DFT results

| compound | system | functional | remark | result |
|---|---|---|---|---|
| amorphous In-Ga-Zn oxide (In:Ga:Zn = 1:1:2) | Ga atom (bonded to 4 O; 2.62 Å from the defect) at interstitial H (charge -1; as a hydroxyl; nearest metals Ga at 2.3 Å, Zn at 2.4 Å, Zn at 2.5 Å, Ga at 2.6 Å and In at 2.8 Å) | LAK on r²SCAN geometries | such values missed their lab check; a learned potential made the glass; metals trap two of the electrons, and in HSE06 such forms are almost never as stable as charge +1; includes a lasting rearrangement of the glass; the sign means little, as η is near 1 | ⁷¹Ga C_Q 11.6 MHz |
| amorphous 1:2:1 indium-gallium-zinc oxide | Ga atom (with a share of the trapped electrons; neighbours O at 1.84, 1.86 and 1.91 Å; nearest metal Zn at 2.57 Å; 1.65 Å from the defect) at an O vacancy (charge 0; the missing O was bonded to 2 Ga and 1 Zn; nearest metals Zn at 1.6 Å, Ga at 1.6 Å, Ga at 1.6 Å, Ga at 3.1 Å and Ga at 3.3 Å) | LAK on r²SCAN geometries | such values missed their lab check; a learned potential made the glass | ⁷¹Ga C_Q 17.3 MHz; electric field gradient asymmetry parameter 0.59 |
| a free-standing (001) film of 2 cation layers cut from tetragonal (P42/nmc) Hf0.5Zr0.5O2 | indexed on a 3.6 × 3.6 × 5.2 Å cell, Hf and Zr in alternate planes, with 2 H2O taken up on each face per 26 Å² cell | r²SCAN+rVV10 | not checked against measurements; the film left that phase as it relaxed, and what it became depends on the search | interlayer spacing between cation layers 1 and 2 (numbered from the surface, averaged over both faces) 2.538 angstrom |
| an isolated pair of neutral Rh and Hg atoms | lowest electronic state found, spin-unrestricted | scalar-relativistic r²SCAN | - | expectation value of the total spin-squared operator S² at r = 0.4 Å 3.76; expectation value of the total spin-squared operator S² at r = 0.45 Å 1.75; expectation value of the total spin-squared operator S² at r = 0.5 Å 0.75; expectation value of the total spin-squared operator S² at r = 0.6 Å 0.76; expectation value of the total spin-squared operator S² at r = 0.7 Å 0.76; expectation value of the total spin-squared operator S² at r = 0.8 Å 0.76 |